DFT results

Crystal; Space group; System; Method; Remark; Result
PbFAt; -; Sb substitutional on Pb in a sheet, 1 out of 8; HSE; doubtful; electron affinity 4.10 eV
MoCoP; Pnma; neutral missing P atom, vs. pure elements, 24 atoms/cell; HSE; doubtful: it includes the strain energy of another functional's geometry; formation energy 4.13 eV
CaFe2SiP; -; film with its surfaces parallel to the (100) planes, t ≈ 8 Å, outermost Ca atoms replaced with Sr; PBEsol+DMFT; -; "largest lasting moment of a d shell in the paramagnet 1.426 μB; largest instantaneous moment of a d shell 2.034 μB; mass enhancement of the quasiparticles 2.824"
(11-20)-oriented Ba2AuCu surface; R3m; slab thickness = 11.4 Å; GGA-PBEsol; -; density of states within about 0.2 eV of the Fermi level 0.710 states/eV per atom
Hf4RhPd; Cmmm; -; r²SCAN; -; calculated band gap 0.00 eV
zirconium(IV) sulfide; R-3m; -; HISS; -; mean electron effective mass 0.51 m_e
W2N; P63/mmc; C substituting for N, 1 in 8; GGA-PBEsol; -; density of states within about 0.4 eV of the Fermi level 0.538 states/eV per atom
Ca2Cu3Al; P63/mmc; -; PET-MAD-S 1.6 (machine-learned potential); -; formation energy -0.17 eV/atom
MoRu3; P63/mmc; -; r²SCAN; -; "elastic constant C33 611.7 GPa; elastic constant C44 175.2 GPa; Poisson's ratio (Hill average) 0.271; longitudinal speed of sound in a polycrystal 6.812 km/s; transverse speed of sound in a polycrystal 3.816 km/s; elastic Debye temperature 525.1 K"
KHBr2; P63/mmc; neutral H vacancy, 32-atom cell, from the pure elements; HSE; -; formation energy 1.19 eV
beta-KP2BiSe6; -; neutral missing Se atom (site 6 of 6), cell size N_atoms = 40; HSEsol; -; "calculated widest gap near the Fermi level 1.926 eV; calculated gap between filled and empty levels 1.926 eV"
Cd2HfTiO6; R3; -; MACE-MPA-0 (machine-learned potential); -; "shear modulus (Hill average) 40.84 GPa; Young's modulus (Hill average) 111.3 GPa; highest zone-centre vibration of the computed cell 634.6 cm⁻¹; Poisson's ratio (Hill average) 0.363; longitudinal speed of sound in a polycrystal 5.197 km/s; transverse speed of sound in a polycrystal 2.409 km/s"
(100)-oriented FrLiZnPo2 surface; I-4m2; slab thickness = 4.6 Å; GGA-PBEsol; -; ionization energy 4.41 eV
(100)-oriented La2AgCu surface; Pmn21; slab thickness = 9.4 Å; r²SCAN; -; calculated band gap 0.00 eV
Sr2Zn4InAl3; C222; -; GGA-PBEsol; -; density of states within about 0.4 eV of the Fermi level 0.376 states/eV per atom
Fr5Br2I3; C2/m; -; GGA-PBEsol; -; volume 54.7 Å³/atom
(110)-oriented Ba4AsSe2 surface; Cmcm; slab thickness = 8.7 Å; HSE12s; -; ionization energy 2.04 eV
Ta3Nb3Co7; R3m; W substitutional on Ta (16-fold site), 1 out of 12; r2SCAN+SOC; -; density of states within about 0.4 eV of the Fermi level 1.139 states/eV per atom
(001)-oriented SrAg2AlSe4 surface; I222; slab thickness = 7.8 Å; r²SCAN; -; work function 6.01 eV
CaAl2Te4; I422; -; r²SCAN; -; volume 32.1 Å³/atom
Au2AsPO8; C2; -; PBEsol+D3(BJ); -; mean electron effective mass 2.79 m_e
ZrCoHg; P-62m; -; HSE; -; calculated band gap 0.00 eV
PbGe3STe3; Cm; -; DFT-LDA; doubtful; mean electron effective mass 0.27 m_e
Pt7Cu2; P-31m; -; OFR2; -; density of states within about 0.4 eV of the Fermi level 1.108 states/eV per atom
(100)-oriented silicon(IV) sulfide surface; Pna21; slab thickness = 11.7 Å; GGA-PBEsol; -; electron affinity 4.78 eV
Ge2SnCl7F; Cm; -; r2SCAN+rVV10; -; "density 3.178 g/cm³; mean distance to the nearest neighbour 2.292 Å; lattice constant a 11.12 Å; lattice constant b 8.731 Å; lattice constant c 6.052 Å; β of the conventional cell 109.1 °"
Mg6Pd2Zn; P-3m1; Ag substitutional on Mg (next to 3 Mg, 3 Pd and 1 Zn), 1 out of 24; r²SCAN; doubtful: the cell, or its vacuum, may be too small for this result; substitution energy -0.02 eV
RbTeF6; -; film with its surfaces parallel to the (11-20) planes, roughly 8 angstroms thick, using the ordered phase's crystallographic axes, outermost fluorine atoms replaced by chlorine; r²SCAN; doubtful: the average over energy may be far from the value at the Fermi level itself, and can even change the other way; density of states within about 0.2 eV of the Fermi level 0.681 states/eV per atom
(100)-oriented SrAg3Ga surface; I4mm; slab thickness = 9.4 Å; r2SCAN+SOC; -; calculated band gap 0.00 eV
(110)-oriented TiNbMnRu surface; P4mm; slab thickness = 19.3 Å; r2SCAN+rVV10; -; density of states within about 0.2 eV of the Fermi level 0.445 states/eV per atom
In5P3S3; Pmm2; -; r²SCAN; -; volume 26.7 Å³/atom
Fe5B2Si; Fmmm; Pb substituting for Fe (4-fold site), 1 in 20; optB88-vdW; -; "density of states within about 0.4 eV of the Fermi level 0.896 states/eV per atom; spin polarisation near the Fermi level -39.22 %; net spin moment of the cell 29.3 μB; largest spin moment on one atom 2.053 μB"